| compound | space group | case | method | remark | lowest zone-center optical phonon frequency (negative if imaginary) [cm⁻¹] |
|---|---|---|---|---|---|
| PtCu<sub>4</sub> | Immm, #71 | - | DFT-PBEsol | - | 86.87 |
| Zn<sub>2</sub>SeS | P-4m2, #115 | +2% biaxial strain in the (001) plane | SCAN | doubtful | -91.95 |
| AlGa3N4 | P3m1 | - | DFT-PBEsol | - | 106.5 |
| B<sub>2</sub>Al<sub>5</sub>As<sub>5</sub>Sb<sub>2</sub> | R3m, #160 | - | PET-OMAD-S (machine-learned potential) | - | 35.61 |